r²SCAN gives SrFe2C2 (I4/mmm) (remark: metallic, and in good metals electrons carry most of the heat) a bulk over shear modulus of 1.52, a longitudinal sound speed of 5.84 km/s, a transverse sound speed of 3.46 km/s, a mean sound speed of 3.83 km/s, a Debye temperature of 485 K and a minimum lattice thermal conductivity of 1.3 W/(m K).

r²SCAN gives InAl2F9 (P321) a bulk over shear modulus of 0.63, a longitudinal sound speed of 4.67 km/s, a transverse sound speed of 3.34 km/s, a mean sound speed of 3.61 km/s, a Debye temperature of 467 K and a minimum lattice thermal conductivity of 1.2 W/(m K).

r2SCAN+U predicts that hexagonal lutetium manganite (P6_3cm) has a bulk over shear modulus of 2.19, a longitudinal sound speed of 6.04 km/s, a transverse sound speed of 3.22 km/s, a mean sound speed of 3.60 km/s, a Debye temperature of 469 K and a minimum lattice thermal conductivity of 1.3 W/(m K).

r²SCAN gives YPd4Sn3 (Pm) (remark: metallic, and in good metals electrons carry most of the heat) a bulk over shear modulus of 3.72, a longitudinal sound speed of 4.06 km/s, a transverse sound speed of 1.81 km/s, a mean sound speed of 2.04 km/s, a Debye temperature of 226 K and a minimum lattice thermal conductivity of 0.59 W/(m K).